Simulation summary

4H-SiC (space group P6_3mc), nearest-neighbor Ga_{Si}–O_{C} pair, 4H polytype, charge 0, spin 1/2, on the hexagonal site of Si and the quasi-cubic site of C, about C1 symmetry, nucleus: Si with 4 C at 1.84 to 1.89 Å, 3.15 Å from the atom with the most spin | PBEsol on HSE06 geometries (remark: the isotropic part lacks core polarization) | Si-29 contact hyperfine constant -75.0 MHz | A_dip(²⁹Si) (A∥ = A_iso + 2A_dip) -1.32 MHz